{"formula": "BaSnS2", "sg": "P21/c", "xc": "HSE06 with spin-orbit coupling where it matters, at 300 K", "n-type DOS effective mass m_d* at the HSE06 level [m0]": 0.83}
{"formula": "O12ReSc6", "sg": "No. 148", "xc": "r2SCAN", "remark": "the magnetic order is undecided", "magnetic moment per atom [μB/atom]": 0.05}
{"formula": "AuTc5Zr6", "sg": "No. 71", "xc": "Ziman's formula (on r2SCAN's electron-phonon coupling, with PBEsol's spin-orbit correction)", "r2SCAN phonon-limited temperature coefficient of resistivity α at 300 K with any correction for spin-orbit coupling [% per K]": 0.367}
{"formula": "SbSc2Te", "sg": "No. 166", "xc": "r2SCAN+rVV10", "ΔE_f [eV/atom]": -1.25}